{"formula": "4H-silicon carbide", "sg": "P63mc, hexagonal", "case": "substitutional Rh on the C site (Rh_C), 4H polytype, quasi-cubic (k) C site, charge +1", "xc": "PBEsol", "remark": "from a small supercell, whose images affect the defect strongly", "distance between Rh and its 3 nearest Si neighbours [Å]": 2.21, "spring constant along the Rh–Si axis for each of the 3 nearest Si atoms [eV/Å²]": 13.6, "separation between rhodium and its 4th closest neighboring silicon atom [Å]": 2.25, "bond-stretching force constant k between Rh and its 4th closest Si atom [eV/Å²]": 11.0}